Calculated properties

We ran r2SCAN+rVV10 on monolayer PtTe2 on HfTe2 and found that its unrelaxed work of separation W_sep is 0.256 J/m2, its interfacial spacing is 3.64 Å, its work function Φ of the contact is 4.84 eV and its sheet-induced vacuum level shift is -0.0760 eV.

When the Tl(0001)/single-layer GaSe junction is calculated with r2SCAN+rVV10, the unrelaxed work of separation W_sep is 0.345 J/m2, the interfacial spacing is 3.26 Å, the work function Φ of the contact is 3.56 eV and the sheet-induced vacuum level shift is 0.236 eV.

We ran r2SCAN+rVV10 on monolayer GaSe on Ir(111) and found that its unrelaxed work of separation W_sep is 0.911 J/m2, its interfacial spacing is 2.44 Å, its work function Φ of the contact is 5.59 eV and its sheet-induced vacuum level shift is -1.28 eV.

We ran r2SCAN+rVV10 on monolayer α-In2Se3 (octahedral In down) on Mo(110) (remark: the sheet didn't stay whole) and found that its unrelaxed work of separation W_sep is 5.02 J/m2, its interfacial spacing is 1.96 Å, its work function Φ of the contact is 4.67 eV and its sheet-induced vacuum level shift is -0.285 eV.

We ran r2SCAN+rVV10 on the Pb(111)/single-layer WSSe (S side down) junction and found that its unrelaxed work of separation W_sep is 0.410 J/m2, its interfacial spacing is 3.30 Å, its work function Φ of the contact is 3.86 eV and its sheet-induced vacuum level shift is -0.182 eV.

When the Bi(0001)/single-layer α-In2Se3 (octahedral In down) junction is calculated with r2SCAN+rVV10, the unrelaxed work of separation W_sep is 0.333 J/m2, the interfacial spacing is 3.13 Å, the work function Φ of the contact is 4.22 eV and the sheet-induced vacuum level shift is -0.422 eV.

When the Cu(111)/single-layer α-In2Se3 (octahedral In down) junction is calculated with r2SCAN+rVV10, the unrelaxed work of separation W_sep is 1.23 J/m2, the interfacial spacing is 2.21 Å, the work function Φ of the contact is 5.08 eV and the sheet-induced vacuum level shift is -1.10 eV.

When the PdTe2/single-layer ZrS2 junction is calculated with r2SCAN+rVV10, the unrelaxed work of separation W_sep is 0.271 J/m2, the interfacial spacing is 3.31 Å, the work function Φ of the contact is 4.79 eV and the sheet-induced vacuum level shift is 0.555 eV.